Simulation summary

a-SiO$_{2}$ with OH coverage of 4.1 nm⁻², C atom (in a molecule with no bond to the surface; bonded to O and 2 C; one of 2 alike) of intact adsorbed hexafluoroacetylacetone (enol), θ = 0.69 nm⁻² by r2SCAN ΔSCF on r2SCAN+rVV10 geometries (remark: not checked against measurements; one small patch, and a learned potential made the glass; the surface is metastable, as it has a lower form) -> C 1s core-level shift (CLS) with respect to the C atom of the free Hhfac molecule that is bonded to O and 2 C and lies 1.31, 1.36 and 1.52 Å from its heavy neighbours -0.60 eV, initial-state part of the C 1s shift (relative to C bonded to O and 2 C in gaseous Hhfac, 1.31, 1.36 and 1.52 Å from its heavy neighbours) 0.13 eV, final-state (screening) part of the C 1s shift (relative to C bonded to O and 2 C in gaseous Hhfac, 1.31, 1.36 and 1.52 Å from its heavy neighbours) -0.73 eV